Calculated properties

Q: What does HSE06 give for N on Al's site in wurtzite AlN (space group P63mc) (charge -3, spin 1/2, about C1 symmetry, nucleus: Al with 5 N at 1.83 to 2.17 Å, 1.97 Å from the atom with the most spin) (remark: the isotropic part lacks core polarization)?
A: The ²⁷Al Fermi contact coupling A_iso is -13.5 MHz and the axial hyperfine coupling constant b of ²⁷Al with A∥ = a + 2b is 0.48 MHz.

Q: What does DD-PBE0 on HSE06 geometries give for In at the Al position in α-aluminum oxide (charge +1, spin 1/2, about C1 symmetry, nucleus: Al with 6 O at 1.82 to 1.96 Å, 1.95 Å from the atom with the most spin) (remark: the isotropic part lacks core polarization)?
A: The ²⁷Al Fermi contact coupling A_iso is -11.3 MHz and the axial hyperfine coupling constant b of ²⁷Al with A∥ = a + 2b is 0.74 MHz.